| Formula | Case | Functional | Remark | Result |
|---|---|---|---|---|
| amorphous Si2N2O with 1.7 NH2, 3.4 OH and 3.4 NH per nm² | reaction NH2* + MeOH → OMe* + NH3 (surface group's replacement), 1.18 nm² cell | transition-state theory on RPBE//r2SCAN+rVV10 | not checked against measurements; its edge-sharing tetrahedra may be unusually reactive; one patch of a glass that a learned potential made | log10 of the rate of crossing the barrier in s⁻¹ (from the gas at 1 Torr, per free site, 100 °C) -14.1; log10 of the rate of crossing the barrier in s⁻¹ (from the gas at 1 Torr, per free site, 200 °C) -10.9; log10 of the rate of crossing the barrier in s⁻¹ (from the gas at 1 Torr, per free site, 300 °C) -8.8; log10 of the rate of crossing the barrier in s⁻¹ (from the gas at 1 Torr, per free site, 400 °C) -7.3 |
| hydroxylated monoclinic HfO2(001), with 7.6 bridging OH per nm² | reaction O-H* + (O)2Zr(NMe2)2* → (O)3Zr(NMe2)* + HNMe2 (later ligand exchange; following O-H* + Zr(NMe2)4 → O-Zr(NMe2)3* + HNMe2 and then O-H* + O-Zr(NMe2)3* → (O)2Zr(NMe2)2* + HNMe2; the grafted Zr is bonded to three O of the surface), 1.06 nm² cell | HSE06-D3(BJ)//r2SCAN+rVV10 | - | calculated gap of the thin slab with its surface states (before the step) 4.51 eV; highest occupied level of the slab (before the step, relative to vacuum) -5.70 eV; lowest unoccupied level of the slab (before the step, relative to vacuum) -1.18 eV; calculated gap of the thin slab with its surface states (at the transition state) 3.73 eV |